Crystal & Symmetry & System & Functional & Mean atomic volume [Å³ per atom] \\
\hline
TiMo2ReTe8 & P-6m2 & at 1 GPa & rev-vdW-DF2 & 25.4 \\
B20 CoGe & - & - & PET-OMat-S+D3(BJ) (machine-learned potential) & 12.0 \\